DFT results

MgSi2 [R-3m] by r²SCAN => E_form 0.03 eV/atom
Sn₃PbSe₂S₂ [Cmmm, No. 65] by LAK => E_form -0.43 eV/atom